Calculations on Ti2MoAl5 in #25 with PET-OMAD-S (machine-learned potential) yield a lowest optical-branch frequency at the BZ center (negative for an imaginary mode) of 158.2 cm-1. Calculations on TaNbAl6 in #65 with MACE-MPA-0 (machine-learned potential) yield a lowest optical-branch frequency at the BZ center (negative for an imaginary mode) of 128.0 cm-1.